First-principles data

Calculations on Li3TbTe3 in R-3, no. 148 with DFT-r2SCAN (remark: 4f moments left out) yield a magnetic moment per atom of 0.00 μ_B/atom.
Calculations on 1T-ZrSe2 in P-3m1 with r²SCAN+rVV10 yield a max. principal κ_L (300 K, BTE, r2SCAN) of 11.03 W m-1 K-1.
Calculations on Ag2CdSiO4 in I-4, no. 82 with HSE06 with independent particles, at long wavelengths yield a static-limit birefringence Δn(0) at the HSE06 independent-particle level of 0.011 and a static refractive index (HSE06, independent-particle approximation) of 1.95.
Calculations on YTi2N3 in P-3m1, no. 164 with DFT-r2SCAN yield a formation energy per atom of -1.82 eV/atom.